lanthanum cobaltite [Imma, #74] / PBEsol / net magnetization 0.28 Bohr magnetons per atom [observed: LaCoO3 (phase not stated): saturation moment per atom 0.14 μB (film, 10 K, epitaxially strained on LSAT(111))]
MnFe2Ni3 [P2/m] / WC / net magnetization 1.41 Bohr magnetons per atom
MnFeNi2 [I-4m2], +1.5% uniaxial strain along [100], other dimensions held / PBEsol (remark: not the ground state) / net magnetization 0.60 Bohr magnetons per atom
Nb2WMoO8 [C2/m, #12], +0.8% biaxial strain parallel to (100) / RPBE / net magnetization 0.07 Bohr magnetons per atom
Ba2HgFeS4 [P4/mmm], +1% biaxial strain in the (110) plane / PBE / net magnetization 0.40 Bohr magnetons per atom
La2MoN2O2 [P-6m2, #187], at p = 10 GPa / PBEsol / net magnetization 0.13 Bohr magnetons per atom
dimanganese arsenide [P4/nmm, #129], moments aligned ferromagnetically / PBE / net magnetization 1.63 Bohr magnetons per atom
chromium diselenide, 2D sheet / HSEsol / net magnetization 0.76 Bohr magnetons per atom